Computed values

Pb2TeS in P4/mmm, (110) surface, 12.6 Å film by GGA-PBEsol -> surface formation energy 0.1 J/m²